First-principles data

According to r2SCAN+rVV10, the etch step (*Ge)2(*GeCl)SiCl → the surface without it + SiCl2(g) (SiCl2 leaving, with its neighbour's Cl; Ge in place of three of the site's Si neighbours) on Si(100)-(2×1), with one Cl on each dimer atom (1.18 nm² cell) has a zero-point vibrational energy correction to the activation barrier of -0.08 eV.